crystal; system; functional; remark; result
5-layer stack of MoS2 in AbA CaC AbA CaC AcA stacking; stacking sequence read from the bottom up, capital letters denote anions; rev-vdW-DF2; not checked against measurements; "change in average atomic-site electrostatic potential from layer 1 to layer 2 (numbered from the bottom up) 70.1 mV; change in average atomic-site electrostatic potential from layer 2 to layer 3 (numbered from the bottom up) -60.2 mV; change in average atomic-site electrostatic potential from layer 3 to layer 4 (numbered from the bottom up) 60.0 mV; change in average atomic-site electrostatic potential from layer 4 to layer 5 (numbered from the bottom up) -9.0 mV"
4-layer stack of BN in Ab Bc Ab Bc stacking; stacking sequence read from the bottom up, capital letters denote anions; LDA; not checked against measurements; "change in average atomic-site electrostatic potential from layer 1 to layer 2 (numbered from the bottom up) 157.4 mV; change in average atomic-site electrostatic potential from layer 2 to layer 3 (numbered from the bottom up) -136.2 mV; change in average atomic-site electrostatic potential from layer 3 to layer 4 (numbered from the bottom up) 126.2 mV"
5-layer stack of WS2 in AbA BcB CaC AcA CaC stacking; stacking sequence read from the bottom up, capital letters denote anions; LDA; not checked against measurements; "change in average atomic-site electrostatic potential from layer 1 to layer 2 (numbered from the bottom up) -66.8 mV; change in average atomic-site electrostatic potential from layer 2 to layer 3 (numbered from the bottom up) -79.3 mV; change in average atomic-site electrostatic potential from layer 3 to layer 4 (numbered from the bottom up) -1.3 mV; change in average atomic-site electrostatic potential from layer 4 to layer 5 (numbered from the bottom up) -11.8 mV"
AbA-CaC-AbA polytype of 3-layer WSe2; stacking sequence read from the bottom up, capital letters denote anions; HSE06 on r2SCAN+rVV10 geometries; not checked against measurements; "change in average atomic-site electrostatic potential from layer 1 to layer 2 (numbered from the bottom up) 50.5 mV; change in average atomic-site electrostatic potential from layer 2 to layer 3 (numbered from the bottom up) -50.5 mV"